Computed values

compound, space group, case, method, remark, ΔEf [eV]
IrCoCu2Al4, Cmm2, "neutral Ir vacancy, 32-atom cell, from the pure elements", DFT-r2SCAN, -, 3.55
hexagonal Al3V3N8, P-6, "neutral aluminum antisite on the vanadium site (Al_V), relative to the pure elements, supercell of 28 atoms", DFT-PBE, doubtful: it includes the strain energy of another functional's geometry, 0.60
C15 CaIr2, -, "neutral boron at an interstitial site (B_i), 24-site supercell, μ_Ca at the Ca-rich limit", DFT-PBEsol, -, 1.45
Pb4SnSe4Te, Cm, "neutral Te interstitial, 30-atom cell, from the pure elements", PET-OMat-S (machine-learned potential), -, 1.93